First-principles data

At the r2SCAN level, Zr2In3 (P4/m) shows an electrons per atom (filled shells, Zr 4d) of 3.2, a band centre from the Fermi level (filled shells, Zr 4d) of -1.65 eV, an electrons per atom (filled shells, In 5s) of 1.1, a band centre from the Fermi level (filled shells, In 5s) of -5.95 eV, an electrons per atom (filled shells, In 5p) of 2.1 and a band centre from the Fermi level (filled shells, In 5p) of -3.03 eV.